With r2SCAN+rVV10, we obtain for FrTl2IF2 [P21/m] a volume per atom of 31.0 Å³/atom.
With r2SCAN+rVV10, we obtain for NbTe3 [Cmcm] a volume per atom of 27.7 Å³/atom.
With r2SCAN+rVV10, we obtain for BrClCr2S2 [Pmm2] a volume per atom of 21.1 Å³/atom.
With r2SCAN+rVV10, we obtain for I6RbSbSn [P312] a volume per atom of 46.5 Å³/atom.